formula  space group  case  theory  remark  result
Sr2BiTaO6  Pmm2  -  r²SCAN  doubtful  mh* (harmonic average over directions) 1.127 m_e
Li2MnFeO4  P2  -0.5% biaxial strain parallel to (001)  PBE  -  highest spin magnetic moment among all atomic sites 3.519 Bohr magnetons; strain energy per atom 0.274 meV atom⁻¹; average in-plane stress (tensile positive) -1.034 GPa